First-principles data

1. Si(100)-(2×1), with one H on each dimer atom, band of the antisymmetric deformation of CH3 bonded to O (6 modes per cell) at the reacting site after the step Si-H* + Hf(OMe)4 → Si-Hf(OMe)3* + MeOH, 1.2 nm² cell: rev-vdW-DF2 (remark: not checked against measurements; the product may have lower forms) I_IR per cell (E ⊥ surface) 11 km/mol
2. WC (P-6m2), WC-type, uniaxial strain perpendicular to (11-20), lateral lattice parameters fixed: PBEsol σ_true (tension, ε = 1.2%) 8.42 GPa, σ_true (tension, ε = 3%) 19.8 GPa, σ_true (tension, ε = 6%) 35.7 GPa, σ_true (tension, ε = 9%) 48.5 GPa, σ_true (tension, ε = 12%) 58.5 GPa, σ_true (tension, ε = 15%) 66.1 GPa
3. fcc Cu Σ5(310)[001] symmetric tilt grain boundary with substitutional Sc, 0.20 nm² of boundary per Sc atom, tensile test along the boundary normal at T = 0 K, in-plane lattice constants held fixed, 40-site bicrystal, shortest in-plane dimension 3.6 Å, boundary separation 12 Å, zero strain at the length of the solute-free bicrystal: r2SCAN (remark: not fully relaxed) distance from the center of the largest void to the nearest nucleus at 30% strain 2.8 Å, largest lateral relative displacement of neighbouring atom pairs at 30% strain 1.9 Å
4. gas-phase dissociative ionization e⁻ + Nb(NtBu)Cl → Nb(NtBu)⁺ + Cl + 2 e⁻: CCSD(T)//ωB97X-D3(BJ) (remark: not checked against measurements; some of this molecule's thresholds have a large triples correction) thermochemical threshold at 0 K 11.22 eV